Crystal & Symmetry & Case & Functional & Remark & Result \\
\hline
Hg$_2$Mo$_2$O$_7$ & P$\bar{1}$ & K substitutional on Hg (K$_{\mathrm{Hg}}$) (site 2 of 2), 1 in 8 & LDA & - & calculated width of the largest electronic gap close to E$_F$ 1.092 eV; calculated highest occupied to lowest unoccupied eigenvalue gap 0.074 eV \\
Ba$_3$Cl$_2$O$_5$Tm$_2$ & I4/mmm & - & HISS & doubtful & calculated width of the largest electronic gap close to E$_F$ 5.721 eV \\